Simulation summary

- Hf2GeSiO8 (space group I-4), +2.4% biaxial strain in the (110) plane: PBEsol computed electronic band gap 4.3 eV
- HfTiC2 (space group P-6m2): PBEsol computed electronic band gap 0.0 eV